PBE+D3(BJ) predicts that PbHgSeTe [P63mc] (+2.4% biaxial strain in the (0001) plane) (remark: doubtful) has an average electronic part of the relative permittivity of 14.03 and a polarization-averaged long-wavelength refractive index of 3.745.
DFT-PBE predicts that InGaO₃ [No. 148] (-4.5% strain along the [112̄0] axis, no transverse cell relaxation) has an avg. NN distance r_NN of 1.973 Å, a distance from indium to the closest atom in its first coordination shell of 2.086 Å and a longest center-to-vertex distance in the In coordination polyhedron of 2.308 Å.
DFT-PBE gives Mg₂ScBiO₆ [No. 123] an average volume per atom of 13.7 A^3/atom.
DFT-PBE predicts that LiCa₄GaAs₄ [No. 8] has an a-axis lattice constant of 16.03 Å, a unit-cell parameter b of 4.237 Å, a unit-cell edge length c of 7.226 Å, a mass per unit volume of 3.631 g cm⁻³, an avg. NN distance r_NN of 2.684 Å and a β (conventional cell) of 90.30 deg.